Computed values

Within r2SCAN+rVV10 with HSE06 band edges, La on Mg's site in MgZnSe2 (space group P-4m2) (an ordered alloy, in the growth that favours it most, with chemical potentials relative to the elements of -3.4 eV for La and -1.3 eV for Mg) (remark: not checked against measurements) is found to have a formation energy with Fermi level at valence band top (charge +1) of -0.11 eV, a formation energy with Fermi level at valence band top (charge -1) of 6.04 eV and a formation energy with Fermi level in mid gap of 1.36 eV.
The O–H complex (O_P–H_i) in InP (charge +2, Cs symmetry, local vibrational mode: the 4th highest of 5, in a phonon gap) was studied in r2SCAN meta-GGA (remark: its lab check passed, but had no case like this; the structure may be metastable in r2SCAN), where its harmonic wavenumber equals 216 cm-1 and its harmonic wavenumber (¹⁸O in place of ¹⁶O at the defect's O) equals 207 cm-1.
Within B3LYP-D4/C-PCM, TS1 (aqueous Si–N cleavage by H2PO4⁻, Si(CH3)(NH2)2-NHSiH3 cluster model of SiCN) (3 further explicit waters, etchant at 1 mol/L, associative path; at this point: Si-O forms) is found to have a Si-N distance (bond to the leaving group) of 1.729 Å, a magnitude of the imaginary frequency of 83 cm-1, a Si-O distance (forming bond) of 2.204 Å and an angle between the forming bond and the bond to the leaving group of 78 degrees.
The Zn–Zr complex (Zn_Al–Zr_Al) in corundum (Al2O3) (in its lowest form at each charge) was studied in DD-r2SCAN (remark: the supercell may bias an open shell's anisotropy; not checked against measurements), where its lowest principal value of the elastic dipole (positive if it expands the crystal) (charge -1, Fermi level at the valence band top) equals 22.1 eV, its middle principal value of the elastic dipole (positive if it expands the crystal) (charge -1, Fermi level at the valence band top) equals 33.5 eV and its highest principal value of the elastic dipole (positive if it expands the crystal) (charge -1, Fermi level at the valence band top) equals 37.6 eV.
Within DFT (PBEsol), Co (space group P63/mmc, #194) (in shear on (10-10) along [-12-10], other stresses relaxed) is found to have a shear modulus (at small strain) of 113 GPa.
a 0°-aligned MgBr2-on-SnSe2 heterobilayer in the AbC AbC registry (sites lettered from the bottom, anions in capitals, strained to a common lattice) was studied in r2SCAN+rVV10 (remark: not checked against measurements), where its valence band maximum relative to the vacuum above (at 0.25 of the way from Γ to M) equals -6.224 eV, its share of the valence band maximum on layer 1 from the bottom equals 100 %, its share of the valence band maximum on layer 2 from the bottom equals 0.00 %, its conduction band minimum relative to the vacuum above (at M) equals -5.108 eV, its share of the conduction band minimum on layer 1 from the bottom equals 99 % and its share of the conduction band minimum on layer 2 from the bottom equals 1 %.
An O atom (bonded to 2 In and 1 Ga; 3.67 Å from the defect) at interstitial H (charge -1; as a hydroxyl; nearest metals Ga at 2.4 Å, In at 2.7 Å, In at 2.8 Å, Ga at 3.0 Å and Ga at 3.1 Å) in non-crystalline In-Ga oxide of metal composition In:Ga = 1:1 was studied in LAK on r2SCAN geometries (remark: such values missed their lab check; a learned potential made the glass; it may ionize in a larger cell; metals trap two of the electrons, and in HSE06 such forms are almost never as stable as charge +1), where its quadrupole coupling C_Q of ¹⁷O equals 3.87 MHz.
The Zr–N complex (Zr_Al–N_i) in AlN (charge +1, spin 1/2, about C1 symmetry, nucleus: Al with 4 N at 1.79 to 1.86 Å, 1.79 Å from the atom with the most spin) was studied in DD-PBE0 on HSE06 geometries, where its quadrupole coupling eQVzz/h of ²⁷Al equals 5.73 MHz and its net spin on the atom (in its Voronoi cell) equals 0.005 electrons.
F on O's site next to a vacancy of Si in HfSiO4 (space group I41/amd) (charge -3) was studied in r2SCAN meta-GGA (remark: such values missed their lab check), where its initial-state O 1s binding-energy shift from the perfect crystal (mean over 2 atoms 3.6 Å from the defect's centre) equals -0.67 eV, its initial-state O 1s binding-energy shift from the perfect crystal (one atom 4.2 Å from the defect's centre) equals -0.90 eV and its initial-state O 1s binding-energy shift from the perfect crystal (one atom 4.6 Å from the defect's centre) equals -1.29 eV.
initially bare Ge(100), with buckled dimers (p(2×2)), after adsorbing 7.8 Cl per nm² (1.28 nm² cell) was studied in r2SCAN+rVV10 (remark: a rebuilt layer, which a real surface needn't reach), where its mean Bader charge (added Cl bonded to 1 Ge) equals -0.52 e and its mean Cl-Ge bond length (added Cl bonded to 1 Ge) equals 2.153 Å.
Within ωB97M-V/C-PCM//B3LYP-D4, water-induced Si–O bond scission in aqueous Si(OH)3-OSi(OSiH3)3 (a molecular model of SiO2) (3 further explicit waters, in pure water, associative path) (remark: this method missed its lab check; in ωB97M-V/SMD it lies below a neighboring minimum, so is no barrier from that side) is found to have a Gibbs energy of the first transition state relative to the separated reactants (Si-O forms, 25 °C) of 47.5 kJ/mol, a Gibbs energy of the second transition state relative to the separated reactants (H transfer, 25 °C) of 79.1 kJ/mol and a Gibbs energy of the fourth transition state relative to the separated reactants (Si-O breaks, 25 °C) of 72.1 kJ/mol.
Within rev-vdW-DF2, a parallel bilayer of GaSe-type GaTe sliding from AbbA BccB to AbbA CaaC stacking (sites lettered from the bottom, anions in capitals) (remark: not checked against measurements; sensitive to the choice of valence shells) is found to have an interlayer binding energy of 15.59 meV/Å², a sliding barrier of 19.96 meV per unit cell, a sliding barrier per area of 1.375 meV/Å² and a peak interlayer shear stress of 293 MPa.
Sn dissolved in IrO2 (space group P42/mnm, #136) (rich limits set by the pure elements or spontaneous vacancies, ignoring other compounds) was studied in optB86b-vdW on r2SCAN geometries (remark: not checked against measurements), where its equilibrium activation energy of diffusion as an interstitial, from its most stable site (Ir-rich) equals 7.20 eV and its equilibrium activation energy of diffusion as an interstitial, from its most stable site (O-rich) equals 10.03 eV.
Within r2SCAN meta-GGA, a Mn-for-Al substitution (Mn_Al) in rhombohedral perovskite LaAlO3 (net spin 4 μB at charge 0 and 5 μB at charge -1) (remark: such energies were too low in their lab check) is found to have a vertical photoionization energy (electron release from charge -1) of 2.53 eV, a vertical emission energy if radiative (hole capture at charge -1) of 1.86 eV and a vertical photoionization energy (hole release from charge 0) of 4.38 eV.
Within ωB97M-V/SMD//B3LYP-D4, the intermediate in the aqueous oxidation of the Si-Si bond of SiH(OH)-SiH2 in the ring SiH(OH)(SiH2)3 (a cluster model of amorphous silicon) by H2O2 (3 further explicit waters, etchant at 1 mol/L, multistep oxidation; at this point: adduct) is found to have a Si-Si Wiberg bond order (bond to the leaving group) of 0.88, an intrinsic atomic orbital charge on the central Si of 0.86 e and an intrinsic atomic orbital charge on the leaving Si of 0.12 e.
Within r2SCAN meta-GGA, Y on Zr's site next to a vacancy of O in monoclinic ZrO2 (space group P21/c) (in its lowest form at each charge) (remark: not checked against measurements) is found to have a relaxation volume (charge -1, Fermi level at the valence band top) of 5.4 Å³, a relaxation volume (charge -1, Fermi level at the conduction band bottom) of 5.3 Å³, a slope of the formation energy with tensile biaxial strain in the (001) plane (charge -1, Fermi level at the valence band top) of -84 meV/% and a slope of the formation energy with tensile strain under uniaxial stress along [100] (charge -1, Fermi level at the valence band top) of -57 meV/%.
RhCp(CO)2 adsorbed on Rh(211) precovered with 7.9 O per nm² (1.78 nm² cell) was studied in RPBE//rev-vdW-DF2 (remark: the same calculation in rev-vdW-DF2 missed its lab check on clean surfaces; the layer rearranges into a higher form than its reference, and a lower one may exist; an adsorbate's ring lies on the surface, and has nearly left its metal), where its adsorption energy (negative if bound) equals 0.44 eV.
the reaction Ni(acac)2(g) + 3 O2(g) → Ni(s) + 10 CO(g) + 7 H2(g) (acac: acetylacetonate) was studied in r2SCAN+rVV10//rev-vdW-DF2 (remark: this method missed its lab check, putting depositions too far uphill), where its electronic reaction energy equals 3.39 eV, its reaction free energy with each gas at 1 bar (200 °C) equals -7.45 eV, its reaction free energy with each gas at 1 bar (300 °C) equals -9.30 eV and its reaction free energy with each gas at 1 bar (400 °C) equals -11.17 eV.
Within binary-encounter-Bethe (BEB) theory on G0W0 levels//ωB97X-D3(BJ), gaseous borazine (remark: not checked against measurements) is found to have an electron energy at the peak of the ionization cross section of 76 eV.
Within r2SCAN+rVV10//rev-vdW-DF2, the step in which adsorbed cyclo[C(CH3)(SiH2)CHCHCHCH] gives up H to the Si-terminated ZrSi2(021) surface (axes c < a < b), leaving cyclo[C(CH3)(SiH)CHCHCHCH]* (remark: not checked against measurements) is found to have a reaction energy (each species adsorbed separately) of -0.33 eV.
Within r2SCAN+rVV10, HBr adsorbed on α-cristobalite SiO2(101) with 4.9 Cl per nm² (coverage 0.61 per nm², intact) (remark: not checked against measurements) is found to have an adsorption energy (negative if bound) of -0.18 eV.
Within ωB97M-V/SMD//B3LYP-D4, the fourth intermediate in the aqueous cleavage of the Si-N bond of Si(NH2)(OH)2-NHSiH3 (a cluster model of silicon nitride) by water (helped by NH3) (3 further explicit waters, etchant at 1 mol/L, associative path; at this point: adduct) is found to have a Si-N Wiberg bond order (bond to the leaving group) of 0.33, an intrinsic atomic orbital charge on the central Si of 1.81 e and an intrinsic atomic orbital charge on the leaving N of -0.94 e.
Within HSE06 on r2SCAN geometries, an O atom (bonded to 1 In, 1 Ga and 1 Zn at 1.79 to 2.13 Å) in amorphous In-Ga-Zn oxide (In:Ga:Zn = 2:1:3) (defect-free, quenched sample 3) (remark: such values missed their lab check; a learned potential made the glass) is found to have a quadrupole coupling C_Q of ¹⁷O of 4.88 MHz.
N on O's site next to a vacancy of Mg in MgO (space group Fm-3m) (charge 0, spin 1/2, about Cs symmetry, nucleus: Mg with 5 O at 2.03 to 2.16 Å and 1 N at 2.21 Å, 2.21 Å from the atom with the most spin, mean of 2 alike) was studied in HSE06 hybrid DFT (remark: this charge is never the stable one), where its quadrupole coupling eQVzz/h of ²⁵Mg equals 3.08 MHz, its field-gradient asymmetry η equals 0.82, its net spin on the atom (in its Voronoi cell) equals -0.002 electrons, its net s spin on the atom (in its PAW sphere) equals -0.001 electrons and its net p spin on the atom (in its PAW sphere) equals -0.001 electrons.
[Co(C10H12N2O8)(OH)]3- (solvent: water) (octahedral, quartet, ligand bound by 2 amine N and 3 carboxyl O; ligand, in any protonation state: ethylenediaminetetraacetate) was studied in ωB97M-V/SMD//B3LYP-D4 with 12 explicit outer waters, where its total intrinsic atomic orbital charge on the outer waters equals -0.97 e.
An O atom (bonded to 2 In and 1 Ga; 2.90 Å from the defect) at an O vacancy holding two H (charge +2; as one H on metal and a hydroxyl; the missing O was bonded to 1 In and 2 Ga; nearest metals Ga at 1.8 Å, Ga at 1.9 Å, In at 2.5 Å, Ga at 3.2 Å and Ga at 3.6 Å) in non-crystalline In-Ga oxide of metal composition In:Ga = 1:5 was studied in r2SCAN meta-GGA (remark: not checked against measurements; a learned potential made the glass; without the cell's charged background, about 0.2 eV higher per unit of positive charge; with the core hole its sign may differ), where its initial-state O 1s binding-energy shift (relative to its element's mean in the defect-free film) equals 0.13 eV and its initial-state O 1s binding-energy shift (relative to the same atom without the defect) equals 0.43 eV.
Mg on Hf's site next to a vacancy of O in HfZrO4 (space group Pc) (on the O site with 2 Hf + 2 Zr neighbours at a mean 2.19 Å, net spin 1 μB at charge -1 and 0 μB at charge -2, in a metastable form at charge -1) was studied in DD-r2SCAN (remark: such barriers missed their lab check, and real ones can be far lower), where its classical capture barrier from the configuration-coordinate curves (electron capture at charge -1) equals 0.14 eV and its Marcus capture barrier (electron capture at charge -1) equals 0.11 eV.
AsH3 adsorbed on Si(111), with one Cl on each top Si atom (coverage 0.87 per nm², intact) was studied in r2SCAN+rVV10, where its deformation energy of the surface equals 0.00 eV, its deformation energy of the adsorbate equals 0.00 eV, its interaction energy of the deformed adsorbate and surface equals -0.15 eV, its nonlocal dispersion term of the adsorption energy equals -0.10 eV, its zero-point energy change on adsorption equals 0.02 eV and its highest harmonic wavenumber of the adsorbate equals 2200 cm-1.
Fe on Y's site in cubic Y2O3 (space group Ia-3) (on the Y site with 6 O neighbours at a mean 2.28 Å, net spin 4 μB at charge +1 and 5 μB at charge 0) was studied in r2SCAN meta-GGA (remark: this method missed its lab check), where its transition level above valence band (+1/0) equals 0.81 eV and its transition level below conduction band (+1/0) equals 3.86 eV.
An ordered monolayer of the sulfonic acid C8H18O3S (R-SO3H → RSO3* + ½ H2, R = octyl) on clean (110) facet of RuAl (3.99 molecules per nm², 1 per cell) was studied in r2SCAN+rVV10 on rev-vdW-DF2 geometries (remark: this kind of calculation missed its lab check; r2SCAN+rVV10's magnetism here may be an artefact; such changes were mostly too negative), where its change in work function on coating equals -0.59 eV.
the aqueous half-reaction [WO2F4]²⁻ + H⁺ + e⁻ ⇌ [WOF4(OH)]²⁻ was studied in LC-ωPBE-D3(BJ)/SMD//B3LYP-D4 with no outer waters (remark: the same calculation in ωB97M-V/SMD missed its lab check; the method's mean absolute error on like measurements is 0.44 V), where its standard reduction potential vs SHE equals -0.34 V.
Within r2SCAN+rVV10//rev-vdW-DF2, SiH2Cl2 coadsorbed with a pre-existing acetylacetonate adlayer (2.6 acac per nm²) on a Co/Si-terminated CoSi(100) slab (1.56 nm² cell, acac: acetylacetonate) (remark: the same calculation in rev-vdW-DF2 missed its lab check on clean surfaces; it may split as it lands; an adsorbed state may be short-lived; the slab's lower magnetic state isn't used; the clean surface's cell may differ in width; it binds differently on the clean surface) is found to have a change in adsorption energy from the clean surface (positive if weaker) of 1.34 eV.